Simulation summary

crystal; space group; functional; formation energy from the elements [eV/atom]
rhombohedral LiCaTiTaO6; R3, no. 146; DFT (r2SCAN); -3.16